DFT results

Calculations on C interstitial at the asymmetric Σ27 (1 -4 1)/(-11 -4 5) grain boundary in fcc Ir (35.4° misorientation) (ML-potential energy ranking 76 of 148 (1 = lowest energy), solute loading 1.06 atoms per nm²) with r2SCAN meta-GGA (remark: not checked against measurements; the solute changed the boundary's structure) yield a segregation energy relative to the most stable bulk Ir site (negative = bound) of -0.73 eV.